Calculated properties

Task: estimate the SevenNet-l3i5 (machine-learned potential) result for tetragonal Ba₂IrZnN (space group P4/mmm) (remark: without LO-TO splitting).
Answer: highest optical phonon frequency at Γ 587 cm-1

Task: estimate the DFT-HSE06 result for tetragonal BaAuGe₃ (space group I4mm) (fixed BaIrGe₃ cell).
Answer: average DOS within approximately ±0.2 eV of the Fermi level 0.172 states/eV per atom